Simulation summary

| formula | space group | method | result |
|---|---|---|---|
| Co3Zn | R-3m, No. 166 | DFT-r2SCAN | frequency of the lowest Γ-point optical mode (negative values denote imaginary frequencies) 92.75 cm^-1 |
| Y6GaSn2 | P-62m | DFT-PBEsol | frequency of the lowest Γ-point optical mode (negative values denote imaginary frequencies) 58.84 cm^-1 |
| HfTa2N | P4/nmm | DFT-PBEsol | frequency of the lowest Γ-point optical mode (negative values denote imaginary frequencies) 71.67 cm^-1 |
| AlVO4 | Cmcm, No. 63 | DFT-PBEsol | frequency of the lowest Γ-point optical mode (negative values denote imaginary frequencies) 180.2 cm^-1; ⟨ε_∞⟩ 4.142; mean long-wavelength refractive index 2.035 |
| WRh5 | Amm2, No. 38 | PET-MAD-S 1.6 (machine-learned potential) | frequency of the lowest Γ-point optical mode (negative values denote imaginary frequencies) 88.18 cm^-1 |
| HfZr5In6 | Immm | MACE-MPA-0 (machine-learned potential) | frequency of the lowest Γ-point optical mode (negative values denote imaginary frequencies) 70.93 cm^-1 |
| CaMgCu2P2 | P-3m1, No. 164 | DFT-PBEsol | frequency of the lowest Γ-point optical mode (negative values denote imaginary frequencies) 97.75 cm^-1 |
| Zr3Mn2Zn | P4/mmm | SevenNet-l3i5 (machine-learned potential) | frequency of the lowest Γ-point optical mode (negative values denote imaginary frequencies) 22.12 cm^-1 |
| Ti2CO | I41/amd | MACE-MPA-0 (machine-learned potential) | frequency of the lowest Γ-point optical mode (negative values denote imaginary frequencies) 212.4 cm^-1 |
| Hf2Pd3In | P-3m1, No. 164 | SevenNet-0 (machine-learned potential) | frequency of the lowest Γ-point optical mode (negative values denote imaginary frequencies) 18.33 cm^-1 |
| Co3Ni | R-3m, No. 166 | SevenNet-l3i5 (machine-learned potential) | frequency of the lowest Γ-point optical mode (negative values denote imaginary frequencies) 95.71 cm^-1 |
| Ru2PtGa3 | Cmmm | DFT-PBEsol | frequency of the lowest Γ-point optical mode (negative values denote imaginary frequencies) 80.40 cm^-1 |